When the etch step (*O)Si(OH)3 + H2O(g) → *OH + Si(OH)4(g) (H2O breaking the last Si-O back bond, with a neighbouring group of the surface as the proton's relay; once the site has reacted with 2 H2O) on hydroxylated (101) face of α-cristobalite (SiO2) bearing 4.9 Q³ silanols per nm² (1.63 nm² cell) is calculated with r²SCAN+rVV10, the vacuum-aligned highest occupied level of the product slab, free of gaseous products is -7.79 eV, the E_LUMO of the reacted slab (E_vac = 0, any gas product removed) is -1.32 eV and the change in outward dipole moment per cell after the reaction step and removal of any gaseous product, relative to the surface before the step is 0.38 e Å.